Simulation summary

Task: estimate the r2SCAN on HSE06 geometries result for the (Ga_Zr–Ga_Zr) defect complex in monoclinic ZrO2 (charge -1, spin 1/2, about C1 symmetry, nucleus: O with 4 Zr at 2.15 to 2.29 Å, 2.85 Å from the atom with the most spin) (remark: this charge is never the stable one; in a test radical the isotropic part was over 25% off the all-electron value).
Answer: Fermi contact hyperfine coupling a_iso of ¹⁷O -3.77 MHz and A_dip(¹⁷O) (A∥ = A_iso + 2A_dip) -3.19 MHz

Q: What does TASK give for an N vacancy with added 2 H near the interface of pseudomorphic Al0.25Ga0.75N on GaN(0001) (1.6 Å into the GaN from interface 1, the Ga face, (0001), of GaN against Al0.25Ga0.75N) (remark: one site in one model; a metastable level in HSE06; the passivant doesn't stay bonded at the defect; its depth differs with its charge; the same calculation in HSE06 missed its lab check)?
A: The energy of the +3/+2 transition level relative to the valence-band edge of GaN is 1.87 eV.

Q: What does DFT (PBEsol) give for the band of the symmetric Hf-O stretch of OH bonded to two Hf (one mode per cell) at the reacting site after the step O-H* + MoOCl4 → O-MoOCl3* + HCl on hydroxylated monoclinic HfO2(-111), with 2.3 terminal OH and 2.3 bridging OH per nm² (1.3 nm² cell) (remark: not checked against measurements; other bonds also changed, which the equation doesn't show; the product may have lower forms; less sure, as it couples to atoms that were held)?
A: The IR band intensity per simulation cell (electric field along the surface normal) is 2.3 km/mol.

Q: What does DFT (r2SCAN) give for V_Ga near the HfO2/GaAs(110) interface (3.3 Å deep in GaAs at the lower interface 2, GaAs(110)/HfO2, 4 As neighbours) (remark: one site in one model; a broken-symmetry spin state; the same calculation in HSE06 missed its lab check)?
A: The effective correlation energy U_eff at charge state -1 is 0.28 eV and the effective correlation energy U_eff at charge state -2 is 0.33 eV.

Q: What does DFT (PBEsol) give for HfO2:Ca,Ta (3.12 and 6.25 cat%, respectively) in the monoclinic P21/c phase (fully relaxed, single Hf29Ta2CaO64 SQS) (remark: not checked against measurements)?
A: The average high-frequency dielectric constant ε∞ is 4.99.

Task: estimate the LAK on r2SCAN geometries result for an In atom (neighbours O at 2.04, 2.09, 2.30 and 2.37 Å; H at 1.73 Å; nearest metal In at 3.34 Å; 1.73 Å from the defect) at an O vacancy holding two H (charge 0; as two H on metals; the missing O was bonded to 3 In; nearest metals In at 1.9 Å, In at 2.1 Å, In at 2.3 Å, In at 3.1 Å and Ga at 3.4 Å) in amorphous mixed oxide of indium, gallium and zinc in the atomic proportions 2:1:1 (remark: such values missed their lab check, which had only other elements; a learned potential made the glass).
Answer: ¹¹⁵In quadrupole coupling C_Q (eQV_zz/h) -374 MHz and quadrupole asymmetry parameter η 0.86

Q: What does HSE06 on r2SCAN geometries give for an In atom (with a share of the trapped electrons; neighbours O at 2.16, 2.17, 2.24, 2.26 and 2.57 Å; nearest metal In at 2.80 Å; 1.91 Å from the defect) at an O vacancy with one H 2.3 Å away (charge -1; as H on metal; the missing O was bonded to 3 In and 1 Ga; the metals nearest to the vacant site are In at 1.9 Å, In at 1.9 Å, Ga at 2.1 Å, In at 2.6 Å and Ga at 3.6 Å) in amorphous InGaZnO4 (remark: such values missed their lab check, which had only other elements; a learned potential made the glass; it may ionize in a larger cell; metals trap two of the electrons, and in HSE06 such forms are almost never as stable as charge +1)?
A: The ¹¹⁵In quadrupole coupling C_Q (eQV_zz/h) is -234 MHz and the quadrupole asymmetry parameter η is 0.33.

Task: estimate the DFT (r2SCAN) result for GaAlAs2 (space group P-4m2) with 6.25% of the As atoms replaced by S (1.4×10²¹ cm⁻³) (ordered alloy phase, periodic dopants in the neutral charge state, undoped r2SCAN lattice vectors, spin-orbit effects omitted) (remark: the same calculation in HSE06 missed its lab check; the sampled k-points may miss some valleys).
Answer: height of the Fermi level above the valence band top 1.959 eV, upward shift of the absorption onset energy 0.463 eV, electron conductivity effective mass 0.386 m_e and ωp (unscreened) 2.21 eV

Task: estimate the LDA on rescaled PBEsol geometries result for a kink in the A step (close-packed, with a square microfacet) on the (111) surface of Ir (space group Fm-3m) (unreconstructed, from the vicinal (9 7 13) surface with kinks 6.8 Å apart and terraces 9.1 Å wide) (remark: the same calculation in r2SCAN+rVV10 missed its lab check; not converged with the slab's thickness or the k-mesh).
Answer: formation energy per kink 294 meV, estimated mean separation of thermally excited kinks (25 °C, independent-kink approximation) 13000 nm, estimated mean separation of thermally excited kinks (200 °C, independent-kink approximation) 180 nm and estimated mean separation of thermally excited kinks (400 °C, independent-kink approximation) 22 nm

Task: estimate the TASK on r2SCAN+rVV10 geometries result for (001)-oriented polar orthorhombic Hf0.5Zr0.5O2 (space group Pca2_1) between short-circuited titanium-terminated TiN(111) electrodes (t = 8 cation planes, cation-ordered alloy, rock-salt TiN strained to lattice-match the film, sharp single-domain model, P measured from the cubic fluorite phase, Ru substituted for the electrode metal in its first plane at the top interface, P directed away from the top interface) (remark: the same calculation in HSE06 missed its lab check; the film became distorted at an interface).
Answer: electron barrier height for polarization directed away from the interface 1.65 eV, electron Schottky barrier height with polarization pointing toward the interface 0.49 eV, Schottky barrier for holes ΦBp (P away from the contact) 3.65 eV and Schottky barrier for holes ΦBp (P toward the contact) 4.81 eV

Task: estimate the r2SCAN molecular dynamics result for a struck B lattice atom in cubic BN (space group F-43m) (184-atom simulation box at 0 K, 4 bonded N neighbours, impulse along [0.34 0.92 -1] at 49° to the direction towards one of them, B atom 2.5 Å forward along the recoil axis and 0.6 Å off it) (remark: not checked against measurements; from the kinematics of one head-on collision with a free atom).
Answer: minimum xenon ion kinetic energy to reach the recoil threshold for any stable defect 252 eV and electron beam energy threshold for any lasting displacement damage 275 keV

Q: What does PBEsol on rescaled r2SCAN geometries give for an additional Br atom in a-Ru50Ta50 (ensemble average over cells, strongest binding site half occupied when equilibrated with ideal Br2 gas) (remark: not checked against measurements; a site's energy may be too low, if the glass itself settled; a most stable site has a host atom moved to another place, and a lower one may have been missed; a learned potential made the glass)?
A: The log₁₀(P_gas/1 bar) at T = 25 °C is 55.0, the log₁₀(P_gas/1 bar) at T = 100 °C is 45.9 and the log₁₀(P_gas/1 bar) at T = 400 °C is 29.5.

Task: estimate the TASK result for nitrogen vacancy near the Si2N2O/Si(001) interface (depth 0.2 Å in Si (interface 1), site coordinated by 3 Si) (remark: one site in one model; shallow levels aren't counted; the defect moves or rebonds away from this site).
Answer: thermodynamically stable charge state with the Fermi level at the Si valence band maximum 1 e and q at EF = E_CBM of Si -1 e

Q: What does DFT (r2SCAN) give for cubic CoSi2 (space group Fm-3m) (fluorite structure, (111)[1-10] shear, other stress components relaxed) (remark: this method missed its lab check; in r2SCAN an instability sets in before the peak)?
A: The τ_ideal (true shear stress, first peak) is 21.5 GPa and the ratio of ideal shear strength to shear modulus is 0.346.

Q: What does PBEsol on HSE06 geometries give for the (H_i–Al_Ti) defect complex in rutile (TiO2) (charge -1, spin 1/2, about C1 symmetry, nucleus: H with 1 O at 0.98 Å, part of the defect, 5.56 Å from the atom with the most spin)?
A: The ¹H Fermi contact coupling is 0.00 MHz, the electron–nuclear dipolar coupling A_dip of ¹H (A∥ = A_iso + 2A_dip) is 0.27 MHz and the atomic spin population (Voronoi partitioning) is 0.000 electrons.

Q: What does r2SCAN ΔSCF on r2SCAN+rVV10 geometries give for an F atom (bonded to Mo; F-Mo 1.85 Å) of intact adsorbed MoF6 on clean wurtzite ZnO(10-10) (at a coverage of 0.75/nm²) (remark: not checked against measurements; at best metastable, as a reacted form is lower; a bond of the surface opens; less sure, as electrons probably drifted into a level that the hole pulls down)?
A: The F 1s binding energy minus that of F bonded to Mo in gaseous MoF6 is -3.65 eV and the F 1s core-level shift minus its initial-state part, relative to F bonded to Mo in gas-phase MoF6 is -1.79 eV.

Q: What does r2SCAN+rVV10 give for a loss peak (mostly the O-H stretch of weakly hydrogen-bonded OH bonded to Si; the highest in wavenumber of 3 such) in the infrared difference spectrum (after less before, reacting groups only, field normal to the surface, 20 cm-1 line width) of the step O-MoOCl3* + NH3 → O-MoOCl2(NH2)* + HCl (earlier: MoOCl4 binds at O-H and loses Cl as HCl) on α-cristobalite SiO2(101) with 4.9 single silanols per nm² (1.6 nm² cell) (remark: such values missed their lab check in r2SCAN+rVV10; the product may have lower forms)?
A: The wave number (harmonic) is 3789 cm^-1.

Q: What does r2SCAN+rVV10 give for an antiparallel bilayer of MgBr2 on HfSe2 with its upper layer shifted 5/6 of the cell's long diagonal from AbC CbA stacking (in-plane positions lettered from the bottom up, anions as capitals, layers strained to match, AbC AcB corresponds to 1/3) (remark: not checked against measurements)?
A: The energy difference relative to the AbC AcB stacking configuration is 39.28 meV per unit cell, the van der Waals gap (distance between facing atomic planes) is 3.607 Å and the electrostatic potential offset between vacuum plateaus (top minus bottom) is 85.6 mV.

Task: estimate the LAK on r2SCAN geometries result for a Zn atom (bonded to 4 O; 3.48 Å from the defect) at interstitial H (charge -1; as H on metal; nearest metals Zn at 1.6 Å, In at 1.9 Å, Ga at 3.4 Å, Zn at 3.5 Å and Zn at 3.5 Å) in amorphous mixed oxide of indium, gallium and zinc in the atomic proportions 2:1:2 (remark: such values missed their lab check; a learned potential made the glass; usually not the lowest form at this charge).
Answer: ⁶⁷Zn quadrupole coupling constant (C_Q) 19.0 MHz

Q: What does RPBE//r2SCAN+rVV10 give for the reaction N-H* + SiH2(NEt2)2 → N-SiH2(NEt2)* + HNEt2 (first ligand exchange) on Si(100)-2×1 slab with one NH2 on every dimer atom on one side of the row and one H on every dimer atom on the other (in-plane supercell area of 1.18 nm²) (remark: not checked against measurements; the by-product is still bonded)?
A: The reaction energy from isolated reactants to adsorbed products (before desorption) is 1.41 eV and the desorption energy of the gaseous byproduct is -0.77 eV.

Task: estimate the hybrid DFT (HSE06) result for the (Si_Al–C_Al) defect complex in α-Al2O3 (space group R-3c) (charge -1, spin 1/2, about C1 symmetry, nucleus: O with 1 C at 1.43 Å and 3 Al at 1.92 to 2.07 Å, 1.43 Å from the atom with the most spin).
Answer: Fermi contact hyperfine coupling a_iso of ¹⁷O -17.6 MHz, A_dip(¹⁷O) (A∥ = A_iso + 2A_dip) -11.1 MHz, CQ(¹⁷O) -7.88 MHz, η 0.32, atomic spin population (Voronoi partitioning) 0.056 electrons and PAW-sphere s spin population of the atom 0.002 electrons

Task: estimate the ωB97M-V/SMD//B3LYP-D4 with no outer waters result for the aqueous conversion of [Ti(C10H14N2O8)(H2O)2]²⁺ (dodecahedral, singlet, ligand bound by 2 amine N and 4 carboxyl O, protonated at carboxyl O ×2) to [Ti(C10H14N2O8)(H2O)]²⁺ (pentagonal bipyramidal, singlet, ligand bound by 2 amine N and 4 carboxyl O, protonated at carboxyl O ×2) (balanced by liquid water; ligand, in any protonation state: ethylenediaminetetraacetate) (remark: not checked against measurements).
Answer: ΔG° at 25 °C -7.9 kJ/mol

Q: What does hybrid DFT (HSE06) give for the (Mo_In–Al_In) defect complex in bixbyite In2O3 (space group Ia-3) (charge +2, spin 1/2, on the In site with 6 O at a mean 2.18 Å and the In site with 6 O at a mean 2.19 Å, about C1 symmetry, nucleus: In with 6 O at 2.12 to 2.38 Å, 3.35 Å from the atom with the most spin) (remark: rough, as it's sensitive to the k-mesh; the isotropic part lacks core polarization)?
A: The A_iso(¹¹⁵In) is 36.3 MHz and the anisotropic ¹¹⁵In hyperfine interaction constant b (A∥ = a + 2b) is 0.51 MHz.

Q: What does ωB97M-V//r2SCAN+rVV10 give for Hf(NMe2)4 adsorbed on bare β-Si3N4(10-10) (molecularly adsorbed at 0.76 per nm²) (remark: not checked against measurements; at best metastable, as a reacted form is lower in r2SCAN+rVV10; a bond of the surface opens)?
A: The electronic adsorption energy ΔE_ads, exothermic negative is -5.33 eV.

Task: estimate the r2SCAN+rVV10 on rescaled r2SCAN geometries result for F migration by the interstitial mechanism in IrSi (space group Pnma) (at rest F takes a site of Si and pushes that atom out) (remark: not checked against measurements; one hop wasn't confirmed by a DFT saddle, so a barrier may be higher).
Answer: migration energy for three-dimensional diffusion excluding zero-point energy 1.35 eV and migration energy Em for three-dimensional diffusion including r2SCAN ZPE 1.32 eV

Q: What does CCSD(T)//ωB97X-D3(BJ) give for the gas-phase dissociative electron attachment e⁻ + SiI(OMe)3 → SiI(OMe)2 + OCH3⁻ (remark: not checked against measurements)?
A: The thermochemical threshold at 0 K is 3.65 eV.

Task: estimate the DFT (r2SCAN) result for carbon trapped by the nitrogen vacancy in tetragonal TiAlN2 (space group I4_1/amd) (C next to 3 Al and 3 Ti, including the vacancy's formation, C taken from diamond, removed N referred to the pure element) (remark: not checked against measurements).
Answer: solution energy E_sol excluding zero-point energy 2.10 eV

Task: estimate the r2SCAN+rVV10 on rev-vdW-DF2 geometries result for an ordered monolayer of the carboxylic acid C13H26O2 (R-COOH → RCOO* + H*, R = dodecyl, H* on a surface anion) on bare MgO(100) (4.55 molecules per nm², 2 per cell) (remark: this kind of calculation missed its lab check; such changes were mostly too negative).
Answer: ΔWF upon coating (vacuum-level offset, band bending not included) 0.87 eV

Q: What does HSE06 on r2SCAN geometries give for a Ga atom (bonded to 4 O; 2.71 Å from the defect) at interstitial H (charge -1; as a hydroxyl; nearest metals Ga at 2.4 Å, Zn at 2.7 Å, Ga at 2.7 Å, Ga at 3.0 Å and Zn at 3.1 Å) in amorphous gallium-zinc oxide (2:1 Ga:Zn) (remark: such values missed their lab check; a learned potential made the glass; metals trap two of the electrons)?
A: The NQCC C_Q for Ga-71 is 8.2 MHz.

Q: What does PBEsol ΔSCF on r2SCAN+rVV10 geometries give for an N atom (bonded to 2 C and Si, and to Ge of the surface; one of 2 alike) of intact adsorbed SiH(NMe2)3 on bare Ge(100), with buckled dimers (p(2×2)) (coverage 0.78 per nm²) (remark: its lab check passed, but had no case like this)?
A: The N 1s BE (vs. E_vac of the adsorbate-free surface, one-point calibration to experiment) is 405.10 eV.

Q: What does r2SCAN+rVV10 on r2SCAN geometries give for mode I cleavage on (111) in cubic InSb (space group F-43m) (complementary In- and Sb-terminated surfaces, initial interplanar distance 2.84 Å at the cleavage plane) (remark: not checked against measurements)?
A: The σ_max of the rigid traction–separation curve (estimated at the r²SCAN peak position) is 10.2 GPa.

Task: estimate the DFT (r2SCAN) result for P trapped at a vacancy in Pd (space group Fm-3m) (P next to 8 Pd) (remark: run without spin, though r2SCAN would give the crystal moments).
Answer: QTAIM atomic charge q(P) 0.15 e and QTAIM atomic basin volume of P 13.7 Å^3